BN in F-43m, interstitial Ni, charge +2, 2 unpaired electrons / r2SCAN + T-matrix (remark: not checked against measurements; the defect's scattering is probably a little low; a charged defect's resonance can depend on the cell's size; leaves out scattering by the defect's spin or reorientation; rough, as a distortion around the defect is nearly unstable) / lowest phonon scattering resonance frequency (sharp or broad) from phase-shift analysis 5.0 THz
periclase (magnesium oxide), Zn(Mg) defect, uncharged / PBEsol (partly with r2SCAN force constants) + T-matrix (remark: not checked against measurements) / lowest phonon scattering resonance frequency (sharp or broad) from phase-shift analysis 4.9 THz
diamond cubic silicon, Mn(Si) defect, net charge: +1, number of unpaired electrons: 2 / PBEsol (partly with r2SCAN force constants) + T-matrix (remark: not checked against measurements; leaves out scattering by the defect's spin or reorientation; from a small supercell, whose images affect the defect strongly; sensitive to a small gap between the defect's levels) / lowest phonon scattering resonance frequency (sharp or broad) from phase-shift analysis 2.6 THz